* Ag2O4SiZn [I-4]: r²SCAN vibrational Helmholtz energy A_vib at 50 K 63 meV atom⁻¹, vibrational Helmholtz energy A_vib at 100 K 59 meV atom⁻¹, vibrational Helmholtz energy A_vib at 200 K 43 meV atom⁻¹, vibrational Helmholtz energy A_vib at 298 K 19 meV atom⁻¹, vibrational Helmholtz energy A_vib at 600 K -90 meV atom⁻¹, vibrational Helmholtz energy A_vib at 1000 K -290 meV atom⁻¹
* In4PdSr [Cmcm]: r²SCAN vibrational Helmholtz energy A_vib at 50 K 17 meV atom⁻¹, vibrational Helmholtz energy A_vib at 100 K 9 meV atom⁻¹, vibrational Helmholtz energy A_vib at 200 K -21 meV atom⁻¹, vibrational Helmholtz energy A_vib at 298 K -63 meV atom⁻¹, vibrational Helmholtz energy A_vib at 600 K -236 meV atom⁻¹, vibrational Helmholtz energy A_vib at 1000 K -526 meV atom⁻¹
* C14 ZrAl2 [P63/mmc]: r²SCAN vibrational Helmholtz energy A_vib at 50 K 45 meV atom⁻¹, vibrational Helmholtz energy A_vib at 100 K 44 meV atom⁻¹, vibrational Helmholtz energy A_vib at 200 K 32 meV atom⁻¹, vibrational Helmholtz energy A_vib at 298 K 12 meV atom⁻¹, vibrational Helmholtz energy A_vib at 600 K -92 meV atom⁻¹, vibrational Helmholtz energy A_vib at 1000 K -288 meV atom⁻¹
* B4BaO12Ti3 [C2]: r2SCAN+U vibrational Helmholtz energy A_vib at 50 K 96 meV atom⁻¹, vibrational Helmholtz energy A_vib at 100 K 95 meV atom⁻¹, vibrational Helmholtz energy A_vib at 200 K 88 meV atom⁻¹, vibrational Helmholtz energy A_vib at 298 K 76 meV atom⁻¹, vibrational Helmholtz energy A_vib at 600 K 6 meV atom⁻¹, vibrational Helmholtz energy A_vib at 1000 K -137 meV atom⁻¹
* SrCrVO5 [C2/c]: r2SCAN+U vibrational Helmholtz energy A_vib at 50 K 70 meV atom⁻¹, vibrational Helmholtz energy A_vib at 100 K 69 meV atom⁻¹, vibrational Helmholtz energy A_vib at 200 K 60 meV atom⁻¹, vibrational Helmholtz energy A_vib at 298 K 43 meV atom⁻¹, vibrational Helmholtz energy A_vib at 600 K -42 meV atom⁻¹, vibrational Helmholtz energy A_vib at 1000 K -209 meV atom⁻¹
* Ag2GeHgSeTe3 [Cm]: r2SCAN+rVV10 vibrational Helmholtz energy A_vib at 50 K 17 meV atom⁻¹, vibrational Helmholtz energy A_vib at 100 K 8 meV atom⁻¹, vibrational Helmholtz energy A_vib at 200 K -25 meV atom⁻¹, vibrational Helmholtz energy A_vib at 298 K -70 meV atom⁻¹, vibrational Helmholtz energy A_vib at 600 K -250 meV atom⁻¹, vibrational Helmholtz energy A_vib at 1000 K -550 meV atom⁻¹
* ScAgGe [P-62m]: r²SCAN vibrational Helmholtz energy A_vib at 50 K 28 meV atom⁻¹, vibrational Helmholtz energy A_vib at 100 K 24 meV atom⁻¹, vibrational Helmholtz energy A_vib at 200 K 4 meV atom⁻¹, vibrational Helmholtz energy A_vib at 298 K -27 meV atom⁻¹, vibrational Helmholtz energy A_vib at 600 K -165 meV atom⁻¹, vibrational Helmholtz energy A_vib at 1000 K -408 meV atom⁻¹
* CaO7P2V [P-1]: r2SCAN+U vibrational Helmholtz energy A_vib at 50 K 91 meV atom⁻¹, vibrational Helmholtz energy A_vib at 100 K 90 meV atom⁻¹, vibrational Helmholtz energy A_vib at 200 K 83 meV atom⁻¹, vibrational Helmholtz energy A_vib at 298 K 70 meV atom⁻¹, vibrational Helmholtz energy A_vib at 600 K -3 meV atom⁻¹, vibrational Helmholtz energy A_vib at 1000 K -150 meV atom⁻¹
* BaCu2F8 [C2]: r²SCAN vibrational Helmholtz energy A_vib at 50 K 51 meV atom⁻¹, vibrational Helmholtz energy A_vib at 100 K 47 meV atom⁻¹, vibrational Helmholtz energy A_vib at 200 K 32 meV atom⁻¹, vibrational Helmholtz energy A_vib at 298 K 8 meV atom⁻¹, vibrational Helmholtz energy A_vib at 600 K -105 meV atom⁻¹, vibrational Helmholtz energy A_vib at 1000 K -311 meV atom⁻¹
* ilmenite CdO3Ti [R-3]: r²SCAN vibrational Helmholtz energy A_vib at 50 K 63 meV atom⁻¹, vibrational Helmholtz energy A_vib at 100 K 62 meV atom⁻¹, vibrational Helmholtz energy A_vib at 200 K 52 meV atom⁻¹, vibrational Helmholtz energy A_vib at 298 K 35 meV atom⁻¹, vibrational Helmholtz energy A_vib at 600 K -54 meV atom⁻¹, vibrational Helmholtz energy A_vib at 1000 K -228 meV atom⁻¹
* Mn3Al2Si3 [P-1]: r²SCAN vibrational Helmholtz energy A_vib at 50 K 51 meV atom⁻¹, vibrational Helmholtz energy A_vib at 100 K 49 meV atom⁻¹, vibrational Helmholtz energy A_vib at 200 K 39 meV atom⁻¹, vibrational Helmholtz energy A_vib at 298 K 21 meV atom⁻¹, vibrational Helmholtz energy A_vib at 600 K -76 meV atom⁻¹, vibrational Helmholtz energy A_vib at 1000 K -262 meV atom⁻¹
* Al3C4Y5 [P4/mbm]: r²SCAN vibrational Helmholtz energy A_vib at 50 K 54 meV atom⁻¹, vibrational Helmholtz energy A_vib at 100 K 52 meV atom⁻¹, vibrational Helmholtz energy A_vib at 200 K 41 meV atom⁻¹, vibrational Helmholtz energy A_vib at 298 K 22 meV atom⁻¹, vibrational Helmholtz energy A_vib at 600 K -76 meV atom⁻¹, vibrational Helmholtz energy A_vib at 1000 K -263 meV atom⁻¹
* AlGaN2 [P3m1]: r²SCAN vibrational Helmholtz energy A_vib at 50 K 88 meV atom⁻¹, vibrational Helmholtz energy A_vib at 100 K 88 meV atom⁻¹, vibrational Helmholtz energy A_vib at 200 K 83 meV atom⁻¹, vibrational Helmholtz energy A_vib at 298 K 72 meV atom⁻¹, vibrational Helmholtz energy A_vib at 600 K 9 meV atom⁻¹, vibrational Helmholtz energy A_vib at 1000 K -127 meV atom⁻¹
* O3VZn [P-1]: r2SCAN+U vibrational Helmholtz energy A_vib at 50 K 69 meV atom⁻¹, vibrational Helmholtz energy A_vib at 100 K 68 meV atom⁻¹, vibrational Helmholtz energy A_vib at 200 K 59 meV atom⁻¹, vibrational Helmholtz energy A_vib at 298 K 44 meV atom⁻¹, vibrational Helmholtz energy A_vib at 600 K -38 meV atom⁻¹, vibrational Helmholtz energy A_vib at 1000 K -203 meV atom⁻¹
* Gd4GeO8 [Pnma]: r²SCAN vibrational Helmholtz energy A_vib at 50 K 60 meV atom⁻¹, vibrational Helmholtz energy A_vib at 100 K 58 meV atom⁻¹, vibrational Helmholtz energy A_vib at 200 K 46 meV atom⁻¹, vibrational Helmholtz energy A_vib at 298 K 27 meV atom⁻¹, vibrational Helmholtz energy A_vib at 600 K -69 meV atom⁻¹, vibrational Helmholtz energy A_vib at 1000 K -252 meV atom⁻¹
* CuO10U3 [P-1]: r²SCAN vibrational Helmholtz energy A_vib at 50 K 59 meV atom⁻¹, vibrational Helmholtz energy A_vib at 100 K 56 meV atom⁻¹, vibrational Helmholtz energy A_vib at 200 K 44 meV atom⁻¹, vibrational Helmholtz energy A_vib at 298 K 24 meV atom⁻¹, vibrational Helmholtz energy A_vib at 600 K -76 meV atom⁻¹, vibrational Helmholtz energy A_vib at 1000 K -264 meV atom⁻¹
* Ba2LaO6Ru [C2/m]: r²SCAN vibrational Helmholtz energy A_vib at 50 K 50 meV atom⁻¹, vibrational Helmholtz energy A_vib at 100 K 47 meV atom⁻¹, vibrational Helmholtz energy A_vib at 200 K 32 meV atom⁻¹, vibrational Helmholtz energy A_vib at 298 K 8 meV atom⁻¹, vibrational Helmholtz energy A_vib at 600 K -104 meV atom⁻¹, vibrational Helmholtz energy A_vib at 1000 K -309 meV atom⁻¹
* F18InSb3 [P-3c1]: r2SCAN+rVV10 vibrational Helmholtz energy A_vib at 50 K 57 meV atom⁻¹, vibrational Helmholtz energy A_vib at 100 K 54 meV atom⁻¹, vibrational Helmholtz energy A_vib at 200 K 40 meV atom⁻¹, vibrational Helmholtz energy A_vib at 298 K 19 meV atom⁻¹, vibrational Helmholtz energy A_vib at 600 K -86 meV atom⁻¹, vibrational Helmholtz energy A_vib at 1000 K -281 meV atom⁻¹
* calcite-type BO3Sc [R-3c]: r²SCAN vibrational Helmholtz energy A_vib at 50 K 100 meV atom⁻¹, vibrational Helmholtz energy A_vib at 100 K 99 meV atom⁻¹, vibrational Helmholtz energy A_vib at 200 K 94 meV atom⁻¹, vibrational Helmholtz energy A_vib at 298 K 83 meV atom⁻¹, vibrational Helmholtz energy A_vib at 600 K 19 meV atom⁻¹, vibrational Helmholtz energy A_vib at 1000 K -116 meV atom⁻¹
* Suzuki-type CdCl8Na6: r²SCAN vibrational Helmholtz energy A_vib at 50 K 27 meV atom⁻¹, vibrational Helmholtz energy A_vib at 100 K 22 meV atom⁻¹, vibrational Helmholtz energy A_vib at 200 K 1 meV atom⁻¹, vibrational Helmholtz energy A_vib at 298 K -31 meV atom⁻¹, vibrational Helmholtz energy A_vib at 600 K -173 meV atom⁻¹, vibrational Helmholtz energy A_vib at 1000 K -422 meV atom⁻¹
* Ga4MgO7 [C2/c]: r²SCAN vibrational Helmholtz energy A_vib at 50 K 73 meV atom⁻¹, vibrational Helmholtz energy A_vib at 100 K 71 meV atom⁻¹, vibrational Helmholtz energy A_vib at 200 K 63 meV atom⁻¹, vibrational Helmholtz energy A_vib at 298 K 47 meV atom⁻¹, vibrational Helmholtz energy A_vib at 600 K -34 meV atom⁻¹, vibrational Helmholtz energy A_vib at 1000 K -197 meV atom⁻¹
* Cs2F6NaTl [Fm-3m]: r²SCAN vibrational Helmholtz energy A_vib at 50 K 32 meV atom⁻¹, vibrational Helmholtz energy A_vib at 100 K 27 meV atom⁻¹, vibrational Helmholtz energy A_vib at 200 K 6 meV atom⁻¹, vibrational Helmholtz energy A_vib at 298 K -25 meV atom⁻¹, vibrational Helmholtz energy A_vib at 600 K -165 meV atom⁻¹, vibrational Helmholtz energy A_vib at 1000 K -408 meV atom⁻¹
* C5H9N2NaO6 [P-1]: r2SCAN+rVV10 vibrational Helmholtz energy A_vib at 50 K 192 meV atom⁻¹, vibrational Helmholtz energy A_vib at 100 K 190 meV atom⁻¹, vibrational Helmholtz energy A_vib at 200 K 183 meV atom⁻¹, vibrational Helmholtz energy A_vib at 298 K 172 meV atom⁻¹, vibrational Helmholtz energy A_vib at 600 K 115 meV atom⁻¹, vibrational Helmholtz energy A_vib at 1000 K -1 meV atom⁻¹
* F2Mn [Pa-3]: r2SCAN+U vibrational Helmholtz energy A_vib at 50 K 45 meV atom⁻¹, vibrational Helmholtz energy A_vib at 100 K 42 meV atom⁻¹, vibrational Helmholtz energy A_vib at 200 K 29 meV atom⁻¹, vibrational Helmholtz energy A_vib at 298 K 7 meV atom⁻¹, vibrational Helmholtz energy A_vib at 600 K -102 meV atom⁻¹, vibrational Helmholtz energy A_vib at 1000 K -305 meV atom⁻¹